DFT results

Within HSE06, Al2SSeTe (space group P1) (P1 order with 52% unlike pairs) is found to have a calculated band-gap energy of 2.54 eV.
Cs4Li2PBi (space group Amm2) was studied in HSE06, where its calculated band-gap energy equals 1.29 eV.
Ga8Se5S3 (space group P3m1) (at 1 GPa) was studied in HSE06+D3, where its calculated band-gap energy equals 1.96 eV.
Within r2SCAN, MgCd3Se4 (space group C2/m) (+3% uniaxial strain along [100], other dimensions held) is found to have a calculated band-gap energy of 0.27 eV.